We ran HSE06 on a film, in (001) orientation, of Er1 Ge1 Ti1 (thickness ~8 Å, La replacing the outermost Er atoms) (remark: doubtful) and found that its work function φ is 2.4 eV.

When Ca2 Na3 O6 Ta1 (space group Fddd) is calculated with HSE06, the calculated largest gap near E_F is 5.963 eV and the calculated HOMO-LUMO energy gap ΔE_HL is 5.963 eV.

When a Ba atom occupying a Sr lattice site (Ba_Sr) in Mg2 Pd1 Sr1 (space group Cmcm) (site fraction 1/8) is calculated with rev-vdW-DF2, the average DOS within approximately ±0.4 eV of the Fermi level is 0.536 states/eV per atom.

When Hf substituting for Nb (next to 2 Cu and 12 Nb) in Nb3Cu2 (space group I4/mmm) (1 in 15) is calculated with PBEsol, the substitution energy is 0.4 eV.

We ran r2SCAN on N2 O1 Zr8(010) surface (space group C2/m) (film thickness 7.6 Å) and found that its work function φ is 3.0 eV.

We ran HSE06 on Cl4 Cs2 O2 Ru1(101) surface (space group I4/mmm) (film thickness 11.6 Å) and found that its calculated smallest valence-to-conduction band gap at the same k-point is 3.244 eV.

We ran GAM on the (100) surface of Cs2SnBr4I2 (space group I4/mmm) (4.0 Å film) and found that its ionisation energy is 6.0 eV.

When a film, in (101) orientation, of Bi1 F2 Sr2 (film thickness ~8 Å, plane indexed on the ordered lattice, N replacing the outermost F atoms) is calculated with MS1, the work function φ is 3.5 eV.

We ran EAM (force field) on Ag3 Au2 Pd2 (space group C2/m) and found that its shear modulus (VRH average) is 37.62 GPa, its Young's modulus E in the Hill approximation is 104.0 GPa, its VRH Poisson's ratio is 0.383, its speed of sound (longitudinal, polycrystalline) is 3.807 km/s, its v_t (polycrystal) is 1.659 km/s and its elastic Debye temperature θ_D is 220.7 K.

We ran HISS on PdNb2Te5Se (space group Cm) (remark: doubtful: it includes the strain energy of another functional's geometry) and found that its ΔH_mix relative to PdNb₂Se₆ (C2/m) and PdNb₂Te₆ (C2/m) is 5.607 meV atom⁻¹.

We ran HSE12 on a Zr atom occupying a La lattice site (Zr_La) in La1 O1 P1 Ti1 (space group P4/nmm) (site fraction 1/8) and found that its average DOS within approximately ±0.4 eV of the Fermi level is 0.309 states/eV per atom.

We ran rev-vdW-DF2 on CsCl-type CaHg(110) surface (film thickness 13.1 Å) and found that its work function φ is 3.3 eV.

When a film, in (001) orientation, of La1 Sn1 (thickness t ≈ 13 Å) is calculated with HSE06, the calculated bandgap is 0.0 eV.

When Li substituting for Fe (site 1 of 3) in FeGa (space group R-3m) (1 in 13) is calculated with PBEsol, the substitution energy is 0.5 eV.

When Nb1 Pd2(010) surface (space group Immm) (film thickness 11.7 Å) is calculated with r2SCAN, the work function φ is 4.3 eV.

We ran N12 on a Co atom occupying a Ni lattice site (Co_Ni) (site 1 of 2) in Al4 Ni3 Rh1 (space group P4/mmm) (site fraction 1/12) and found that its average DOS within approximately ±0.4 eV of the Fermi level is 0.470 states/eV per atom.